Calculated properties

crystal  symmetry  functional  result
Cs3BaPb2F9  #164  r2SCAN  nearest-neighbour Pb–F distance 2.39 Å; nearest-neighbour Ba–F distance 2.54 Å; nearest-neighbour Cs–F distance 3.22 Å
C12H12BN8O4PbRe  #2  r²SCAN+rVV10  nearest-neighbour C–H distance 1.07 Å; nearest-neighbour C–N distance 1.32 Å; nearest-neighbour B–N distance 1.54 Å; nearest-neighbour Re–O distance 1.72 Å; nearest-neighbour Pb–N distance 2.43 Å
La2CuPdO6  #148  r2SCAN  nearest-neighbour Cu–O distance 2.00 Å; nearest-neighbour Pd–O distance 2.02 Å; nearest-neighbour La–O distance 2.40 Å
Hg3O2Cl2  #14  r2SCAN  nearest-neighbour Hg–O distance 2.07 Å; nearest-neighbour Hg–Cl distance 2.72 Å